Crystal  System  Method  Remark  E<sub>B</sub>(Cl 2p3/2) (adsorbate-free surface E<sub>vac</sub> = 0, calibrated to one experimental line) [eV]
a-HfO<sub>2</sub> (6.7 F/nm²)  Cl atom (bonded to Al) of intact adsorbed AlCl3, coverage 0.84 × 10¹⁴ cm⁻²  r²SCAN ΔSCF on r²SCAN+rVV10 geometries  its lab check passed, but had no case like this; one small patch, and a learned potential made the glass; the surface is metastable, as it has a lower form  205.61